Computed values

According to MACE-MPA-0 (machine-learned potential), VLu (R-3m) (remark: not the ground state) has a formation energy of 0.6 eV/atom.

According to PET-MAD-S 1.6 (machine-learned potential), WSbF (P-6m2) (remark: doubtful: it includes the strain energy of another functional's geometry) has a formation energy of -0.2 eV/atom.

According to SevenNet-l3i5 (machine-learned potential), Cr3NiBi4 (P-3m1) has a formation energy of 0.3 eV/atom.

According to MACE-MPA-0 (machine-learned potential), MnPtPd2Fe4 (Pmmm) has a formation energy of 0.0 eV/atom.

At the PET-MAD-S 1.6 (machine-learned potential) level, Al4Te2SeS (P3m1) (remark: doubtful: it includes the strain energy of another functional's geometry) shows a formation energy of -0.6 eV/atom.

According to PBE, AlGa2LuO6 (Cm) has a formation energy of -2.6 eV/atom.

At the PBE level, Ni2Co3Si10 (C2/m) shows a formation energy of -0.5 eV/atom.

According to PBEsol, Pd5La (P6/mmm) has a formation energy of -0.5 eV/atom.

According to PET-MAD-S 1.6 (machine-learned potential), TiW2TaSi4 (Pmm2) (remark: doubtful: it relaxed to a cell whose proportions differ from the given one's by over 8%) has a formation energy of -0.2 eV/atom.

At the MACE-MPA-0 (machine-learned potential) level, Mg4HfZrO8 (C2/m) shows a formation energy of -3.1 eV/atom.

At the MACE-MPA-0 (machine-learned potential) level, K2MgPbO4 (F-43m) shows a formation energy of -1.5 eV/atom.

At the PBE level, Sr2TiSnO6 (Pmm2) shows a formation energy of -2.7 eV/atom.

According to PBEsol, OsZrBa3O7 (I4mm) has a formation energy of -2.6 eV/atom.

According to SCAN, IrTaO4 (Pmmm) (remark: doubtful: it includes the strain energy of another functional's geometry) has a formation energy of -1.9 eV/atom.

According to r2SCAN, RuNi3CuAl5 (P4mm) has a formation energy of -0.6 eV/atom.

According to PBE, stannite Cu2HgSiTe4 (I-42m) has a formation energy of -0.1 eV/atom.